HISS run on an O vacancy with added S near the interface of amorphous SiO2 on amorphous InGaZnO4, 0.7 Å into the amorphous InGaZnO4 from interface 2 (remark: one site in one model; the same calculation in HSE06 missed its lab check) finished: (+2/0) charge transition level above the a-InGaZnO4 VBM = 2.49 eV